First-principles data

AlGeSe₃ in No. 148 (carriers: electrons) was studied in a thermal average over PBEsol's bands (fitted to HSE06's), where its conduction-band conductivity mass m*_σ based on HSE06 band energies equals 0.170 mₑ. Within a thermal average over PBEsol's bands (fitted to HSE06's), ZnCdSe₂ in No. 156 (carriers: electrons) is found to have a conduction-band conductivity mass m*_σ based on HSE06 band energies of 0.134 mₑ. Within a thermal average over PBEsol's bands (fitted to HSE06's, with spin-orbit coupling), GaAlP2 in P-4m2 (carriers: electrons) is found to have a conduction-band conductivity mass m*_σ based on HSE06 band energies of 0.484 mₑ. Within a thermal average over PBEsol's bands (fitted to HSE06's, with spin-orbit coupling), WMoS4 in Pmma (carriers: electrons) is found to have a conduction-band conductivity mass m*_σ based on HSE06 band energies of 0.672 mₑ. Within a thermal average over PBEsol's bands (fitted to HSE06's, with spin-orbit coupling), AlTe in R-3m (carriers: electrons) is found to have a conduction-band conductivity mass m*_σ based on HSE06 band energies of 0.425 mₑ. Within a thermal average over PBEsol's bands (fitted to HSE06's), Al₂BeC₂ in No. 160 (carriers: electrons) is found to have a conduction-band conductivity mass m*_σ based on HSE06 band energies of 0.281 mₑ. ZnAl2SnAs4 in I-42m (carriers: electrons) was studied in a thermal average over PBEsol's bands (fitted to HSE06's, with spin-orbit coupling), where its conduction-band conductivity mass m*_σ based on HSE06 band energies equals 0.187 mₑ. Al₂SrC₂ in No. 164 (carriers: electrons) was studied in a thermal average over PBEsol's bands (fitted to HSE06's), where its conduction-band conductivity mass m*_σ based on HSE06 band energies equals 0.367 mₑ.